DFT results

| formula | symmetry | system | theory | remark | defect formation energy [eV] |
|---|---|---|---|---|---|
| ScBiSb2Se6 | - | neutral V_Sb (6-fold site) in a sheet, 20-site supercell, all Δμ = 0 relative to the elemental phases | GGA-PBEsol | - | 2.59 |
| Cd3Hg3S2Te4 | Pm | neutral Cu_i, 24-site supercell, all Δμ = 0 relative to the elemental phases | r2SCAN+rVV10 | - | 1.10 |
| NbO-type WN | - | neutral V_W, 48-atom cell, N-rich growth conditions | HSE | doubtful: it includes the strain energy of another functional's geometry | 4.13 |
| InAl5P2As4 | P1 | neutral In_Al (site 4 of 5), 24-site supercell, all Δμ = 0 relative to the elemental phases | r2SCAN+D3(BJ)-ATM | - | 0.60 |
| Ti2MnPt2PdAl2 | P-4m2 | neutral V_Al, 32-site supercell, all Δμ = 0 relative to the elemental phases | BEEF-vdW | doubtful: it includes the strain energy of another functional's geometry | 2.32 |
| TiPtS2Se2 | Pm | neutral Se_Pt, 24-site supercell, all Δμ = 0 relative to the elemental phases | rev-vdW-DF2 | doubtful: it includes the strain energy of another functional's geometry | 1.88 |
| MgGeP2O8 | C2/m | neutral V_Ge, 48-site supercell, all Δμ = 0 relative to the elemental phases | r²SCAN | - | 11.45 |
| Sr2HfTiO6 | C2/m | neutral Hf_Sr, 30-site supercell, all Δμ = 0 relative to the elemental phases | HSE | doubtful: it includes the strain energy of another functional's geometry | 2.15 |